Within RPBE, the Zr impurity in the bcc-Mo Σ3(110) twist GB (A = 0.84 nm² per solute) (remark: the same calculation in r2SCAN missed its lab check) is found to have a segregation energy from a substitutional site in bulk Mo (negative if bound) (most stable site) of 0.03 eV.